DFT results

Within DFT (r2SCAN), Na substituting for Y in β-Y2Si2O7 [C2/m] (1 in 6) is found to have a substitution energy E$_{sub}$ of 10.15 eV.